[PBEsol] (11-20) AlAuTi surface (P63/mmc, No. 194), 6.6 Å thin film: surface energy = 1.7 J/m2
[r2SCAN+SOC] weissbergite (thallium antimony sulfide), (100) surface, 8.6 Å thin film (remark: doubtful: it includes the strain energy of another functional's geometry): surface energy = 0.2 J/m2
[PET-MAD-S 1.6 (machine-learned potential)] Sc4IrCu2Al (R-3m), (10-10) surface, 4.0 Å film: surface energy = 1.6 J/m2
[PET-OMat-S (machine-learned potential)] (110) PtRhFeMg surface (F-43m, No. 216), 8.6 Å thin film: surface energy = 1.5 J/m2
[mBEEF] (100) HfGe2BiO8 surface (I-4m2, No. 119), 10.2 Å thin film (remark: doubtful: it includes the strain energy of another functional's geometry): surface energy = 0.7 J/m2
[SevenNet-l3i5+D3(BJ) (machine-learned potential)] (10-11) PbCa2Br6 surface (P-31m, No. 162), 9.0 Å thin film: surface energy = 0.3 J/m2
[HSE06] Co2PdSi2 (P4/mbm), (100) surface, 13.2 Å film (remark: doubtful: it includes the strain energy of another functional's geometry): surface energy = 2.4 J/m2
[r2SCAN+rVV10] Pb4SnSe5 (C2/m), (100) surface, 6.2 Å film: surface energy = 0.6 J/m2